Simulation summary

Calculations on Rb2KAlO3 (Cmme) with HSE06 yield a calculated smallest direct gap of 4.60 eV.

Calculations on a (110) slab of half-Heusler YPtSb with PBEsol yield a specific surface energy of 1.31 J m-2.

With r2SCAN, we obtain for Li₂MnH₄ (No. 65) a relative mass loss Δm/m_0 for the first H₂ release step of 2.42 %.

Calculations on InAl₃N₄ (No. 8) with r2SCAN yield a magnetic moment of 0.00 μ_B/atom.

With r2SCAN, we obtain for a (100) slab of Pb₂ZrTiO₆ (No. 107) a specific surface energy of 0.99 J m-2.

Calculations on the (011) surface of CaY2BeO5 (Pnma) with r2SCAN yield an ionisation energy of 5.52 eV.

Calculations on orthorhombic BaCl₂ (No. 62) with r2SCAN yield a magnetic moment of 0.00 μ_B/atom.

With r2SCAN+U, we obtain for BaMn₃Ti₁₈O₃₈ (No. 148) a modulus of elasticity in shear of 84 GPa and a Young's modulus E of 218 GPa.

With r2SCAN, we obtain for a (112) slab of MnIn₃ (No. 136) a specific surface energy of 0.69 J m-2.

Calculations on MgTeF₆ (No. 148) with r2SCAN yield a B_0 of 17 GPa.

With r2SCAN, we obtain for Sr₂YOsO₆ (No. 128) an E_form of -2.74 eV/atom.

With r2SCAN+U, we obtain for Tl₂MoF₆ (No. 164) an E_form of -2.46 eV/atom.